First-principles data

With DFT-PBEsol, we obtain for the (11-20) surface of MgZn3SSe3 (P3m1) (4.0 Å film) a surface energy σ of 0.34 J m⁻². Calculations on the KGeTe3(001) surface (P-1, No. 2) (13.0 Å film) with DFT-HSE06 yield a surface energy σ of 0.21 J m⁻². Calculations on the anti-post-perovskite V3PN(110) surface (5.9 Å film) with PET-MAD-S 1.6 (machine-learned potential) yield a surface energy σ of 2.34 J m⁻². Calculations on the HfVO4(010) surface (P2/c, No. 13) (10.2 Å film) with DFT-r2SCAN yield a surface energy σ of 0.99 J m⁻². With LAK, we obtain for the (110) facet of ytterbium(II) bromide (YbBr2) (Pbcn, No. 60) (10.1 Å film) (remark: doubtful: it includes the strain energy of another functional's geometry) a surface energy σ of 0.28 J m⁻². With r²SCAN+SOC, we obtain for the (100) surface of TlFeSe2 (C2/m) (10.3 Å film) (remark: not the ground state; doubtful: it includes the strain energy of another functional's geometry) a surface energy σ of 0.22 J m⁻². Calculations on the CoNiSi2(001) surface (P21, No. 4) (13.3 Å film) with MACE-MPA-0 (machine-learned potential) yield a surface energy σ of 1.46 J m⁻². With DFT-r2SCAN, we obtain for the SnSi3C(11-20) surface (R3m, No. 160) (5.5 Å film) a surface energy σ of 0.91 J m⁻². With PET-OMAD-S (machine-learned potential), we obtain for the AgAl(0001) surface (P63/m, No. 176) (9.4 Å film) a surface energy σ of 0.82 J m⁻². Calculations on the MgNi4Ga3(10-10) surface (R-3m, No. 166) (3.6 Å film) with r²SCAN+rVV10 yield a surface energy σ of 1.85 J m⁻². With DFT-r2SCAN, we obtain for the (100) surface of ZrAg2 (I4/mmm) (5.3 Å film) a surface energy σ of 1.60 J m⁻². With vdW-DF2, we obtain for the Pt4PdAu(101) surface (P4/mmm, No. 123) (10.8 Å film) (remark: doubtful: it includes the strain energy of another functional's geometry) a surface energy σ of 0.92 J m⁻².